Calculated properties

SiC (F-43m), antisite defect Si_C in the Si-type core of the 90° Lomer dislocation, Burgers vector 1/2⟨110⟩, line along ⟨110⟩, glide plane (001), core structure: 5/7 ring, one defect per 12.3 Å of line by HSE06 on r²SCAN geometries (remark: the same calculation in r2SCAN missed its lab check in Si; the crystal between the cell's cores is strongly sheared) -> binding energy to the dislocation (positive = attractive) at a Fermi level 0.34 eV above the VBM 4.71 eV, binding energy to the dislocation (positive = attractive) at a Fermi level 2.18 eV above the VBM 4.36 eV
Si (Fd-3m), Lomer edge dislocation with an La interstitial, Burgers vector 1/2⟨110⟩, line along ⟨110⟩, glide plane (001), core structure: 5/7 ring, one defect per 15.4 Å of line by DFT-r2SCAN (remark: this method missed its lab check; the clean core has a lower form, which was corrected for; the crystal between the cell's cores is strongly sheared) -> binding energy to the dislocation (positive = attractive) at a Fermi level 0.21 eV above the VBM 3.97 eV, binding energy to the dislocation (positive = attractive) at a Fermi level 0.54 eV above the VBM 3.99 eV
GaN (P63mc), silicon on the gallium sublattice at a threading mixed dislocation with b = 1/3⟨11-23⟩, Burgers vector b = 1/3⟨11-23⟩, ξ ∥ [0001], glide plane (1-100), most stable core structure found, defect spacing of 10.4 Å along the dislocation line by HSE06 on r²SCAN geometries (remark: the same calculation in r2SCAN missed its lab check in Si; the core shifts or is rebuilt, so it depends on the defects' spacing; may not be converged with the cell's size; the clean core glided as it trapped holes) -> binding energy to the dislocation (positive = attractive) at a Fermi level 1 eV above the VBM 1.02 eV, binding energy to the dislocation (positive = attractive) at a Fermi level 2.79 eV above the VBM 1.64 eV
W (Im-3m), Rh on W's site at the 1/2⟨111⟩ edge dislocation, Burgers vector 1/2⟨111⟩, line along ⟨112⟩, glide plane (110), one defect per 7.7 Å of line by RPBE on PBEsol geometries (remark: the same calculation in r2SCAN missed its lab check) -> defect–dislocation binding energy, positive for attraction 1.42 eV
GaAs (F-43m), Mg on Ga's site at the perfect screw dislocation, Burgers vector 1/2⟨110⟩, line along ⟨110⟩, core structure: glide set, reconstructed with a double period, one defect per 16.0 Å of line by HSE06 on r²SCAN geometries (remark: the same calculation in r2SCAN missed its lab check in Si) -> binding energy to the dislocation (positive = attractive) at a Fermi level 0.17 eV above the VBM 1.06 eV, binding energy to the dislocation (positive = attractive) at a Fermi level 1.16 eV above the VBM 0.54 eV
Mo (Im-3m), Ge solute substituting for Mo at the 71° mixed dislocation with Burgers vector 1/2⟨111⟩, Burgers vector b = 1/2⟨111⟩, ξ = ⟨111⟩, glide on (110), linear defect density of 1 per 8.1 Å by RPBE on PBEsol geometries (remark: the same calculation in r2SCAN missed its lab check in other metals) -> defect–dislocation binding energy, positive for attraction 0.83 eV
Ge (Fd-3m), Cl_i at the 30° Shockley partial, Burgers vector 1/6⟨112⟩, line along ⟨110⟩, glide plane (111), core structure: glide set, with its core atoms paired along the line, one defect per 16.1 Å of line by HSE06 on r²SCAN geometries (remark: the same calculation in r2SCAN missed its lab check in Si; an electronic state is unsure) -> binding energy to the dislocation (positive = attractive) at a Fermi level 0.11 eV above the VBM 1.73 eV, binding energy to the dislocation (positive = attractive) at a Fermi level 0.61 eV above the VBM 2.73 eV